First-principles data

According to GGA-PBE, a (10-11)-oriented surface of Ge2Sn (P-3m1) (hydrogen-terminated film, 10.5 Å thick) has a distance between the slab's top and bottom atomic planes, not counting H of 8.287 angstrom and a minimum interatomic distance excluding H atoms of 2.497 angstrom. At the r²SCAN level, the (10-10) surface of 4H-Ge (P63/mmc) (3.5 Å film, hydrogen-capped) shows a distance between the slab's top and bottom atomic planes, not counting H of 2.190 angstrom and a minimum interatomic distance excluding H atoms of 2.420 angstrom. At the GGA-PBEsol level, a (100)-oriented surface of SnSi2Ge3 (I-4m2) (hydrogen-terminated film, 8.1 Å thick) shows a distance between the slab's top and bottom atomic planes, not counting H of 6.212 angstrom and a minimum interatomic distance excluding H atoms of 2.389 angstrom. At the GGA-PBE level, the (11-20) surface of SiGe (P-3m1) (7.9 Å film, hydrogen-capped) shows a distance between the slab's top and bottom atomic planes, not counting H of 6.001 angstrom and a minimum interatomic distance excluding H atoms of 2.364 angstrom.